At the scalar-relativistic ωB97M-V level, a neutral Cl atom interacting with a neutral Mn atom in vacuum (lowest state found, impact parameter b = 0, vs. E_cm) (remark: not checked against measurements) shows a distance of closest approach at 1 eV of 1.634 angstrom, a distance of closest approach at 3 eV of 1.557 angstrom, a distance of closest approach at 10 eV of 1.396 angstrom, a distance of closest approach at 30 eV of 1.179 angstrom, a distance of closest approach at 100 eV of 0.904 angstrom and a distance of closest approach at 300 eV of 0.695 angstrom.
At the scalar-relativistic LDA level, a neutral C atom interacting with a neutral Au atom in vacuum (lowest state found, impact parameter b = 0, vs. E_cm) (remark: not checked against measurements) shows a distance of closest approach at 1 eV of 1.380 angstrom, a distance of closest approach at 3 eV of 1.332 angstrom, a distance of closest approach at 10 eV of 1.222 angstrom, a distance of closest approach at 30 eV of 1.063 angstrom, a distance of closest approach at 100 eV of 0.851 angstrom and a distance of closest approach at 300 eV of 0.657 angstrom.